tantalum oxytriiodide (#12) by r2SCAN+D3(BJ) => mean distance from Ta to its 2 nearest neighbours 1.935 Å